Calculated properties

Within r2SCAN+rVV10, the CaNiCN (100) surface (space group P4/nmm, No. 129) (6.8 Å slab) is found to have an electron work function of 3.00 eV.
Within BLYP, the RuCoCu2Al6 (11-20) surface (space group P3m1, No. 156) (8.2 Å slab) is found to have an electron work function of 4.20 eV.
Within DFT (r2SCAN), the Sc2PAs (11-20) surface (space group R-3m, No. 166) (7.5 Å slab) is found to have an electron work function of 4.22 eV.
the Hf4FePt (101) surface (space group P4/mcc, No. 124) (8.3 Å slab) was studied in BLYP, where its electron work function equals 3.50 eV.
Within hybrid DFT (HSE06), the Ti5Co6Ni (001) surface (space group Immm, No. 71) (11.8 Å slab) is found to have an electron work function of 4.52 eV.
Within hybrid DFT (HSE06), the (101) surface of ZrNb4Mn5 (space group P4/mmm) (11.9 Å film) is found to have an electron work function of 3.76 eV.
The (010) surface of CoPdAu2Sn4 (space group C2/m) (10.3 Å film) was studied in WC, where its electron work function equals 4.45 eV.
A slab model of the (100) surface of GaSb (ca. 14 Å thick, outermost antimony exchanged for arsenic) was studied in vdW-DF3-opt1 (remark: doubtful), where its electron work function equals 4.48 eV.
Within DFT (r2SCAN), a slab model of the (001) surface of BaNiGe (slab thickness of about 8 Å, indexed in the ordered cell, Ge atoms nearest the surface replaced with Si) is found to have an electron work function of 4.05 eV.
A (100) film of HfAgZn (about 8 Å thick (on the ordered crystal's own axes)) was studied in optB86b-vdW, where its electron work function equals 4.05 eV.
Within DFT (r2SCAN), the (10-10) surface of WMoC (space group P-3m1) (7.9 Å film) is found to have an electron work function of 3.83 eV.
Within hybrid DFT (HSE06), As substituting for S (site 2 of 3) in a sheet of HfPt2S3Se3 (1 in 9) (remark: doubtful) is found to have an electron work function of 6.05 eV.
The (100) surface of Cu5Ge (space group C2/m) (15.3 Å film) was studied in DFT (PBEsol), where its electron work function equals 4.30 eV.
Within r2SCAN+SOC, the Mg3Y3Pt2Al (10-10) surface (space group P-62m, No. 189) (12.9 Å slab) is found to have an electron work function of 3.19 eV.
Within DFT (PBEsol), the SrPd2In (10-10) surface (space group P6_3/mmc, No. 194) (7.9 Å slab) is found to have an electron work function of 3.37 eV.
Within DFT (PBEsol), the (010) surface of Ru2Co2NiAl5 (space group Amm2) (8.1 Å film) is found to have an electron work function of 4.85 eV.
Within SCAN+rVV10, the NbCoCuIn (110) surface (space group F-43m, No. 216) (6.5 Å slab) is found to have an electron work function of 4.66 eV.
Within optB88-vdW, the Ni3In (0001) surface (space group P6_3/mmc, No. 194) (6.2 Å slab) is found to have an electron work function of 4.69 eV.
A slab model of the (110) surface of CuGeP2 (slab thickness of about 8 Å, indexed in the ordered cell, P atoms nearest the surface replaced with Sb) was studied in DFT (r2SCAN), where its electron work function equals 4.92 eV.
the Ru3PtAl4 (11-20) surface (space group R-3m, No. 166) (4.2 Å slab) was studied in DFT (r2SCAN), where its electron work function equals 4.79 eV.
the Ag3Sn (0001) surface (space group P6_3/mmc, No. 194) (9.5 Å slab) was studied in DFT (r2SCAN) (remark: doubtful), where its electron work function equals 4.35 eV.
the Al3PAsSb (100) surface (space group C222_1, No. 20) (8.7 Å slab) was studied in DFT (r2SCAN), where its electron work function equals 4.78 eV.
Within PBEsol+SOC, the (001) surface of MgV4S8 (space group F-43m) (4.9 Å film) is found to have an electron work function of 5.32 eV.
Within DFT (PBEsol), the WMoSiGe3 (010) surface (space group Cm, No. 8) (8.2 Å slab) is found to have an electron work function of 4.78 eV.